## TiS₂ [#194], external pressure of 4 GPa
r2SCAN results
density of states at the Fermi energy: 0.212 states/eV per atom

## Li₃Ge [#225]
r2SCAN results
lowest ω_opt(Γ) (< 0 if imaginary): 217.8 cm^-1